{"compound": "C", "space_group": "Fd-3m", "system": "Cr on C's site, neutral, 2 unpaired electrons, 1e20 defects/cm³", "method": "PBEsol (partly with r²SCAN force constants) + T-matrix and Boltzmann transport", "remark": "the same calculation in r2SCAN missed its lab check; leaves out scattering by the defect's spin or reorientation; from a small supercell, whose images affect the defect strongly", "mean defect-induced phonon scattering rate at 4 THz [ns⁻¹]": 2.0, "mean defect-induced phonon scattering rate at 6 THz [ns⁻¹]": 120, "mean defect-induced phonon scattering rate at 8 THz [ns⁻¹]": 160, "mean defect-induced phonon scattering rate at 12 THz [ns⁻¹]": 68, "mean defect-induced phonon scattering rate at 16 THz [ns⁻¹]": 160, "mean defect-induced phonon scattering rate at 24 THz [ns⁻¹]": 110}
{"compound": "α-Al2O3", "space_group": "R-3c", "system": "C on Al's site, charge +1, C relaxed off the site, no free-carrier scattering, 1e20 defects/cm³", "method": "r²SCAN + T-matrix and Boltzmann transport", "remark": "this method missed its lab check on dopants that give free carriers; the defect's scattering is probably a little low", "mean defect-induced phonon scattering rate at 2 THz [ns⁻¹]": 1.5, "mean defect-induced phonon scattering rate at 3 THz [ns⁻¹]": 7.5, "mean defect-induced phonon scattering rate at 4 THz [ns⁻¹]": 24, "mean defect-induced phonon scattering rate at 6 THz [ns⁻¹]": 170, "mean defect-induced phonon scattering rate at 8 THz [ns⁻¹]": 200, "mean defect-induced phonon scattering rate at 12 THz [ns⁻¹]": 210}
{"compound": "alpha-Ga2O3", "system": "substitutional germanium on the gallium site, defects of charge +1 at 1 × 10²⁰ cm⁻³, no scattering by free electrons or holes", "method": "PBEsol (partly with r²SCAN force constants) + T-matrix and Boltzmann transport", "remark": "the same calculation in r2SCAN missed its lab check on dopants that give free carriers; the defect's scattering is probably a little low", "mean defect-induced phonon scattering rate at 1.5 THz [ns⁻¹]": 0.064, "mean defect-induced phonon scattering rate at 2 THz [ns⁻¹]": 0.31, "mean defect-induced phonon scattering rate at 3 THz [ns⁻¹]": 3.9, "mean defect-induced phonon scattering rate at 4 THz [ns⁻¹]": 18, "mean defect-induced phonon scattering rate at 6 THz [ns⁻¹]": 14, "mean defect-induced phonon scattering rate at 8 THz [ns⁻¹]": 41}
{"compound": "rutile SnO2", "system": "substitutional tungsten on the tin site, defects of charge +2 at 1 × 10²⁰ cm⁻³, no scattering by free electrons or holes", "method": "r²SCAN + T-matrix and Boltzmann transport", "remark": "this method missed its lab check on dopants that give free carriers; the defect's scattering is probably a little low; the change in the bonds probably reaches beyond the atoms calculated", "mean defect-induced phonon scattering rate at 1.5 THz [ns⁻¹]": 1.9, "mean defect-induced phonon scattering rate at 2 THz [ns⁻¹]": 27, "mean defect-induced phonon scattering rate at 3 THz [ns⁻¹]": 80, "mean defect-induced phonon scattering rate at 4 THz [ns⁻¹]": 72, "mean defect-induced phonon scattering rate at 6 THz [ns⁻¹]": 68, "mean defect-induced phonon scattering rate at 8 THz [ns⁻¹]": 130}
{"compound": "4H-SiC", "system": "substitutional antimony on the silicon site, 4H, hex. Si site, net charge +1, 1E+20 defects/cc, excl. free-carrier scattering", "method": "r²SCAN + T-matrix and Boltzmann transport", "remark": "this method missed its lab check on dopants that give free carriers; the defect's scattering is probably a little low", "mean defect-induced phonon scattering rate at 2 THz [ns⁻¹]": 1.1, "mean defect-induced phonon scattering rate at 3 THz [ns⁻¹]": 10, "mean defect-induced phonon scattering rate at 4 THz [ns⁻¹]": 95, "mean defect-induced phonon scattering rate at 6 THz [ns⁻¹]": 230, "mean defect-induced phonon scattering rate at 8 THz [ns⁻¹]": 74, "mean defect-induced phonon scattering rate at 12 THz [ns⁻¹]": 66}
{"compound": "wurtzite AlN", "space_group": "P63mc", "system": "substitutional lead on the aluminum site, defects of charge -1 at 1 × 10²⁰ cm⁻³, no scattering by free electrons or holes", "method": "r²SCAN + T-matrix and Boltzmann transport", "remark": "this method missed its lab check on dopants that give free carriers; the defect's scattering is probably a little low", "mean defect-induced phonon scattering rate at 2 THz [ns⁻¹]": 190, "mean defect-induced phonon scattering rate at 3 THz [ns⁻¹]": 370, "mean defect-induced phonon scattering rate at 4 THz [ns⁻¹]": 100, "mean defect-induced phonon scattering rate at 6 THz [ns⁻¹]": 92, "mean defect-induced phonon scattering rate at 8 THz [ns⁻¹]": 120, "mean defect-induced phonon scattering rate at 12 THz [ns⁻¹]": 150}
{"compound": "diamond-cubic Ge", "space_group": "Fd-3m", "system": "Y on Ge's site, charge -1, Y relaxed off the site, no free-carrier scattering, 1e20 defects/cm³", "method": "HSE06 (partly with r²SCAN force constants) + T-matrix and Boltzmann transport", "remark": "the same calculation in r2SCAN missed its lab check on dopants that give free carriers; from a small supercell, whose images affect the defect strongly; rough, as an atom is too loosely held to be harmonic", "mean defect-induced phonon scattering rate at 0.5 THz [ns⁻¹]": 0.32, "mean defect-induced phonon scattering rate at 1 THz [ns⁻¹]": 94, "mean defect-induced phonon scattering rate at 1.5 THz [ns⁻¹]": 41, "mean defect-induced phonon scattering rate at 2 THz [ns⁻¹]": 130, "mean defect-induced phonon scattering rate at 3 THz [ns⁻¹]": 100, "mean defect-induced phonon scattering rate at 4 THz [ns⁻¹]": 80}
{"compound": "MgO", "space_group": "Fm-3m", "system": "Cr on Mg's site, charge +1, 3 unpaired electrons, no free-carrier scattering, 1e20 defects/cm³", "method": "PBEsol (partly with r²SCAN force constants) + T-matrix and Boltzmann transport", "remark": "the same calculation in r2SCAN missed its lab check on dopants that give free carriers; the defect's scattering is probably a little low; leaves out scattering by the defect's spin or reorientation", "mean defect-induced phonon scattering rate at 2 THz [ns⁻¹]": 0.12, "mean defect-induced phonon scattering rate at 3 THz [ns⁻¹]": 0.59, "mean defect-induced phonon scattering rate at 4 THz [ns⁻¹]": 2.3, "mean defect-induced phonon scattering rate at 6 THz [ns⁻¹]": 27, "mean defect-induced phonon scattering rate at 8 THz [ns⁻¹]": 55, "mean defect-induced phonon scattering rate at 12 THz [ns⁻¹]": 78}
{"compound": "zinc-blende AlAs", "space_group": "F-43m", "system": "substitutional phosphorus on the aluminum site, uncharged defects, concentration 1×10^20 cm^-3", "method": "r²SCAN + T-matrix and Boltzmann transport", "remark": "this method missed its lab check", "mean defect-induced phonon scattering rate at 0.5 THz [ns⁻¹]": 0.24, "mean defect-induced phonon scattering rate at 1 THz [ns⁻¹]": 5.4, "mean defect-induced phonon scattering rate at 1.5 THz [ns⁻¹]": 66, "mean defect-induced phonon scattering rate at 2 THz [ns⁻¹]": 240, "mean defect-induced phonon scattering rate at 3 THz [ns⁻¹]": 70, "mean defect-induced phonon scattering rate at 4 THz [ns⁻¹]": 53}
{"compound": "zinc-blende InP", "space_group": "F-43m", "system": "Sb on In's site, neutral, 1e20 defects/cm³", "method": "r²SCAN + T-matrix and Boltzmann transport", "remark": "this method missed its lab check", "mean defect-induced phonon scattering rate at 0.5 THz [ns⁻¹]": 1.3, "mean defect-induced phonon scattering rate at 1 THz [ns⁻¹]": 72, "mean defect-induced phonon scattering rate at 1.5 THz [ns⁻¹]": 160, "mean defect-induced phonon scattering rate at 2 THz [ns⁻¹]": 54, "mean defect-induced phonon scattering rate at 3 THz [ns⁻¹]": 24}
{"compound": "wurtzite ZnO", "system": "substitutional magnesium on the zinc site, uncharged defects, concentration 1×10^20 cm^-3", "method": "HSE06 (partly with r²SCAN force constants) + T-matrix and Boltzmann transport", "remark": "the same calculation in r2SCAN missed its lab check", "mean defect-induced phonon scattering rate at 1.5 THz [ns⁻¹]": 0.36, "mean defect-induced phonon scattering rate at 2 THz [ns⁻¹]": 1.1, "mean defect-induced phonon scattering rate at 3 THz [ns⁻¹]": 8.1, "mean defect-induced phonon scattering rate at 4 THz [ns⁻¹]": 25}
{"compound": "ZB GaAs", "system": "substitutional magnesium on the gallium site, defects of charge -1 at 1 × 10²⁰ cm⁻³, no scattering by free electrons or holes", "method": "HSE06 (partly with r²SCAN force constants) + T-matrix and Boltzmann transport", "remark": "the same calculation in r2SCAN missed its lab check on dopants that give free carriers; the defect's scattering is probably a little low", "mean defect-induced phonon scattering rate at 0.5 THz [ns⁻¹]": 0.024, "mean defect-induced phonon scattering rate at 1 THz [ns⁻¹]": 0.43, "mean defect-induced phonon scattering rate at 1.5 THz [ns⁻¹]": 3.6, "mean defect-induced phonon scattering rate at 2 THz [ns⁻¹]": 24, "mean defect-induced phonon scattering rate at 3 THz [ns⁻¹]": 20, "mean defect-induced phonon scattering rate at 4 THz [ns⁻¹]": 5.2}
{"compound": "zinc-blende GaP", "space_group": "F-43m", "system": "substitutional arsenic on the phosphorus site, uncharged defects, concentration 1×10^20 cm^-3", "method": "HSE06 (partly with r²SCAN force constants) + T-matrix and Boltzmann transport", "remark": "the same calculation in r2SCAN missed its lab check", "mean defect-induced phonon scattering rate at 0.5 THz [ns⁻¹]": 0.0037, "mean defect-induced phonon scattering rate at 1 THz [ns⁻¹]": 0.069, "mean defect-induced phonon scattering rate at 1.5 THz [ns⁻¹]": 0.48, "mean defect-induced phonon scattering rate at 2 THz [ns⁻¹]": 3.0, "mean defect-induced phonon scattering rate at 3 THz [ns⁻¹]": 27}
{"compound": "wurtzite GaN", "space_group": "P63mc", "system": "N vacancy, defects of charge +1 at 1 × 10²⁰ cm⁻³, no scattering by free electrons or holes", "method": "PBEsol (partly with r²SCAN force constants) + T-matrix and Boltzmann transport", "remark": "the same calculation in r2SCAN missed its lab check on dopants that give free carriers; the defect's scattering is probably a little low; a lower structure may have been missed; this charge state may not be the stable one", "mean defect-induced phonon scattering rate at 1 THz [ns⁻¹]": 0.18, "mean defect-induced phonon scattering rate at 1.5 THz [ns⁻¹]": 1.3, "mean defect-induced phonon scattering rate at 2 THz [ns⁻¹]": 11, "mean defect-induced phonon scattering rate at 3 THz [ns⁻¹]": 130, "mean defect-induced phonon scattering rate at 4 THz [ns⁻¹]": 43, "mean defect-induced phonon scattering rate at 6 THz [ns⁻¹]": 64}
{"compound": "diamond cubic Si", "system": "molybdenum on a lattice site, neutral defect with 2 unpaired electrons, concentration 1 × 10²⁰ cm⁻³", "method": "HSE06 (partly with r²SCAN force constants) + T-matrix and Boltzmann transport", "remark": "the same calculation in r2SCAN missed its lab check; leaves out scattering by the defect's spin or reorientation; from a small supercell, whose images affect the defect strongly", "mean defect-induced phonon scattering rate at 1 THz [ns⁻¹]": 0.35, "mean defect-induced phonon scattering rate at 1.5 THz [ns⁻¹]": 2.8, "mean defect-induced phonon scattering rate at 2 THz [ns⁻¹]": 33, "mean defect-induced phonon scattering rate at 3 THz [ns⁻¹]": 78, "mean defect-induced phonon scattering rate at 4 THz [ns⁻¹]": 150, "mean defect-induced phonon scattering rate at 6 THz [ns⁻¹]": 120}
{"compound": "wurtzite BeO", "space_group": "P63mc", "system": "Cr on Be's site, charge -1, 5 unpaired electrons, no free-carrier scattering, 1e20 defects/cm³", "method": "HSE06 (partly with r²SCAN force constants) + T-matrix and Boltzmann transport", "remark": "the same calculation in r2SCAN missed its lab check on dopants that give free carriers; the defect's scattering is probably a little low; leaves out scattering by the defect's spin or reorientation", "mean defect-induced phonon scattering rate at 3 THz [ns⁻¹]": 11, "mean defect-induced phonon scattering rate at 4 THz [ns⁻¹]": 460, "mean defect-induced phonon scattering rate at 6 THz [ns⁻¹]": 61, "mean defect-induced phonon scattering rate at 8 THz [ns⁻¹]": 63, "mean defect-induced phonon scattering rate at 12 THz [ns⁻¹]": 120, "mean defect-induced phonon scattering rate at 16 THz [ns⁻¹]": 150}
{"compound": "BN", "space_group": "F-43m", "system": "interstitial O, charge +1, 1 unpaired electron, no free-carrier scattering, 1e20 defects/cm³", "method": "PBEsol (partly with r²SCAN force constants) + T-matrix and Boltzmann transport", "remark": "the same calculation in r2SCAN missed its lab check on dopants that give free carriers; the defect's scattering is probably a little low; leaves out scattering by the defect's spin or reorientation; from a small supercell, whose images affect the defect strongly", "mean defect-induced phonon scattering rate at 3 THz [ns⁻¹]": 0.15, "mean defect-induced phonon scattering rate at 4 THz [ns⁻¹]": 0.54, "mean defect-induced phonon scattering rate at 6 THz [ns⁻¹]": 3.7, "mean defect-induced phonon scattering rate at 8 THz [ns⁻¹]": 23, "mean defect-induced phonon scattering rate at 12 THz [ns⁻¹]": 130, "mean defect-induced phonon scattering rate at 16 THz [ns⁻¹]": 110}
{"compound": "β-Si3N4", "space_group": "P63/m", "system": "As on N's site, 6h N site, neutral, As relaxed off the site, 1e20 defects/cm³", "method": "HSE06 (partly with r²SCAN force constants) + T-matrix and Boltzmann transport", "remark": "the same calculation in r2SCAN missed its lab check; this method makes the pure crystal's conductivity far too high", "mean defect-induced phonon scattering rate at 2 THz [ns⁻¹]": 2.0, "mean defect-induced phonon scattering rate at 3 THz [ns⁻¹]": 140, "mean defect-induced phonon scattering rate at 4 THz [ns⁻¹]": 120, "mean defect-induced phonon scattering rate at 6 THz [ns⁻¹]": 150, "mean defect-induced phonon scattering rate at 8 THz [ns⁻¹]": 120, "mean defect-induced phonon scattering rate at 12 THz [ns⁻¹]": 130}
{"compound": "bixbyite In2O3", "system": "In vacancy, 1 × 10²⁰ cm⁻³ defects in the -3 charge state on C2 indium sites, excluding phonon scattering by free carriers", "method": "PBEsol (partly with r²SCAN force constants) + T-matrix and Boltzmann transport", "remark": "the same calculation in r2SCAN missed its lab check on dopants that give free carriers; the defect's scattering is probably a little low; the change in the bonds probably reaches beyond the atoms calculated; a lower structure may have been missed; this charge state may not be the stable one", "mean defect-induced phonon scattering rate at 0.5 THz [ns⁻¹]": 0.17, "mean defect-induced phonon scattering rate at 1 THz [ns⁻¹]": 2.7, "mean defect-induced phonon scattering rate at 1.5 THz [ns⁻¹]": 14, "mean defect-induced phonon scattering rate at 2 THz [ns⁻¹]": 43, "mean defect-induced phonon scattering rate at 3 THz [ns⁻¹]": 98, "mean defect-induced phonon scattering rate at 4 THz [ns⁻¹]": 110}
{"compound": "zinc-blende BP", "system": "substitutional indium on the boron site, uncharged defects, concentration 1×10^20 cm^-3", "method": "HSE06 (partly with r²SCAN force constants) + T-matrix and Boltzmann transport", "remark": "the same calculation in r2SCAN missed its lab check; from a small supercell, whose images affect the defect strongly", "mean defect-induced phonon scattering rate at 1.5 THz [ns⁻¹]": 0.62, "mean defect-induced phonon scattering rate at 2 THz [ns⁻¹]": 2.9, "mean defect-induced phonon scattering rate at 3 THz [ns⁻¹]": 140, "mean defect-induced phonon scattering rate at 4 THz [ns⁻¹]": 200, "mean defect-induced phonon scattering rate at 6 THz [ns⁻¹]": 60, "mean defect-induced phonon scattering rate at 8 THz [ns⁻¹]": 120}